Calculated properties

At the r²SCAN level, Ge(In) in cubic In2O3 (q = +1, In site (6 × O, 2.18 Å)) (remark: such values missed their lab check) shows an initial-state O 1s binding-energy shift from the perfect crystal (mean over 6 atoms 2.0 Å from the defect's centre) of 0.58 eV and an initial-state O 1s binding-energy shift from the perfect crystal (mean over 2 atoms 4.1 Å from the defect's centre) of 0.44 eV.

At the r²SCAN level, Zr(Si)-V(O) in alpha-quartz SiO2 (P3_221, #154) (q = 0) (remark: such values missed their lab check) shows an initial-state O 1s binding-energy shift from the perfect crystal (one atom 3.3 Å from the defect's centre, the higher in value of 2 sorts there) of 0.32 eV, an initial-state O 1s binding-energy shift from the perfect crystal (one atom 3.4 Å from the defect's centre) of 0.25 eV, an initial-state O 1s binding-energy shift from the perfect crystal (one atom 3.5 Å from the defect's centre) of -0.03 eV, an initial-state O 1s binding-energy shift from the perfect crystal (one atom 3.6 Å from the defect's centre) of 0.12 eV and an initial-state O 1s binding-energy shift from the perfect crystal (one atom 3.9 Å from the defect's centre) of 0.01 eV.

At the r²SCAN level, Ta(i) in baddeleyite-type HfO2 (q = +1) (remark: such values missed their lab check) shows an initial-state O 1s binding-energy shift from the perfect crystal (one atom 2.4 Å from the defect's centre) of 0.69 eV and an initial-state O 1s binding-energy shift from the perfect crystal (one atom 3.2 Å from the defect's centre) of 0.10 eV.

According to r²SCAN, Cl(O)-V(Zr) in baddeleyite (ZrO2) (q = -3, 3-fold coordinated O site, host O–Zr bond lengths 2.05–2.16 Å) (remark: such values missed their lab check) has an initial-state O 1s binding-energy shift from the perfect crystal (mean over 2 atoms 3.4 Å from the defect's centre) of -0.38 eV, an initial-state O 1s binding-energy shift from the perfect crystal (one atom 3.5 Å from the defect's centre) of -0.46 eV, an initial-state O 1s binding-energy shift from the perfect crystal (one atom 3.7 Å from the defect's centre) of -0.34 eV and an initial-state O 1s binding-energy shift from the perfect crystal (one atom 3.8 Å from the defect's centre) of -0.33 eV.

According to r²SCAN, C(O)-V(O) in β-Ga2O3 (charge 0, on the Ga site with 4 O at 1.84 to 1.87 Å, the O site with 3 Ga at 1.84 to 1.94 Å and the O site with 4 Ga at 1.87 to 2.07 Å) (remark: such values missed their lab check) has an initial-state O 1s binding-energy shift from the perfect crystal (one atom 4.4 Å from the defect's centre, the lower in value of 2 sorts there) of 0.53 eV and an initial-state O 1s binding-energy shift from the perfect crystal (one atom 4.4 Å from the defect's centre, the higher in value of 2 sorts there) of 0.61 eV.

According to r²SCAN, C(O)-F(O) in ordered Hf0.5Zr0.5O2 (Pc, #7) (orthorhombic (polar), alternately stacked (001) planes of Hf and Zr, defect charge -1, first site: O–Hf 2.12–2.24 Å (×2) and O–Zr 2.15–2.26 Å (×2), second site: O–Zr 2.03–2.16 Å (×2) and O–Hf 2.13 Å (×1)) (remark: such values missed their lab check) has an initial-state O 1s binding-energy shift from the perfect crystal (one atom 2.5 Å from the defect's centre) of -0.24 eV, an initial-state O 1s binding-energy shift from the perfect crystal (one atom 2.7 Å from the defect's centre, the lower in value of 2 sorts there) of -0.26 eV, an initial-state O 1s binding-energy shift from the perfect crystal (one atom 2.7 Å from the defect's centre, the higher in value of 2 sorts there) of -0.17 eV, an initial-state O 1s binding-energy shift from the perfect crystal (one atom 2.9 Å from the defect's centre) of -0.23 eV, an initial-state O 1s binding-energy shift from the perfect crystal (one atom 3.1 Å from the defect's centre) of -0.16 eV and an initial-state O 1s binding-energy shift from the perfect crystal (one atom 3.2 Å from the defect's centre) of -0.09 eV.

According to r²SCAN, N(O) in alpha-Al2O3 (q = -1) (remark: such values missed their lab check) has an initial-state O 1s binding-energy shift from the perfect crystal (mean over 2 atoms 2.6 Å from the defect's centre) of -0.72 eV, an initial-state O 1s binding-energy shift from the perfect crystal (mean over 2 atoms 2.7 Å from the defect's centre) of -0.65 eV, an initial-state O 1s binding-energy shift from the perfect crystal (mean over 4 atoms 2.8 Å from the defect's centre) of -0.51 eV and an initial-state O 1s binding-energy shift from the perfect crystal (mean over 3 atoms 2.9 Å from the defect's centre) of -0.44 eV.

According to r²SCAN, Mg(Zn)-V(Ga) in ZnGaInO4 (P2/m, #10) (host with row-type Ga–Zn order, defect in charge state q = -3) (remark: such values missed their lab check) has an initial-state O 1s binding-energy shift from the perfect crystal (one atom 1.4 Å from the defect's centre) of -2.37 eV, an initial-state O 1s binding-energy shift from the perfect crystal (one atom 1.8 Å from the defect's centre) of -1.82 eV, an initial-state O 1s binding-energy shift from the perfect crystal (one atom 2.8 Å from the defect's centre, the lower in value of 2 sorts there) of -2.10 eV, an initial-state O 1s binding-energy shift from the perfect crystal (one atom 2.8 Å from the defect's centre, the higher in value of 2 sorts there) of -1.58 eV, an initial-state O 1s binding-energy shift from the perfect crystal (one atom 2.9 Å from the defect's centre, the lower in value of 2 sorts there) of -2.12 eV and an initial-state O 1s binding-energy shift from the perfect crystal (one atom 2.9 Å from the defect's centre, the higher in value of 2 sorts there) of -1.30 eV.